Calculated properties

Substitutional K on the Al site (K_Al) in wurtzite aluminium nitride in No. 186 (charge +1, spin 3/2, about C3v symmetry, nucleus: Al with 4 N at 1.86 to 1.89 Å, 1.89 Å from the atom with the most spin, mean of 6 alike) was studied in PBEsol on HSE06 geometries (remark: a state with opposed spins is lower; the ground state is unsure; the isotropic part lacks core polarization), where its isotropic ²⁷Al hyperfine coupling a equals -7.16 MHz and its axial ²⁷Al hyperfine coupling b (A∥ = a + 2b) equals 0.19 MHz.
Within DD-PBE0 on HSE06 geometries, Cl on O's site next to Si on Al's site in α-Al2O3 in R-3c (charge -1, spin 1/2, about C1 symmetry, nucleus: Al with 5 O at 1.80 to 1.99 Å and 1 Cl at 2.13 Å, 4.49 Å from the atom with the most spin) (remark: the isotropic part lacks core polarization) is found to have an isotropic ²⁷Al hyperfine coupling a of 20.5 MHz and an axial ²⁷Al hyperfine coupling b (A∥ = a + 2b) of 1.36 MHz.